An O atom (of a hydroxyl; neighbours Zn at 1.98 Å (which has 4 O), In at 2.20 Å (6 O), In at 2.46 Å (6 O); H at 0.980 Å; 0.98 Å from the defect) at interstitial H (charge +1; as a hydroxyl; nearest metals Zn at 2.4 Å, In at 2.7 Å, In at 2.9 Å, Zn at 2.9 Å and In at 2.9 Å) in amorphous InGaZnO4 (a-InGaZnO4) (spectral broadening 1 eV, measured ZnO peak used as the energy calibration standard) was studied in LAK with a full core hole on r2SCAN geometries (remark: such values missed their lab check; a learned potential made the glass; includes a lasting rearrangement of the glass), where its oxygen K-edge photoabsorption onset (defined by σ reaching 0.25 Mb) equals 533.65 eV, its center of gravity of the O K-edge absorption from 528 to 548 eV equals 539.21 eV, its 1st peak energy in O K-XANES (of 2 peaks) equals 536.3 eV and its energy position of oxygen K-edge XANES peak 2 of 2 equals 538.0 eV.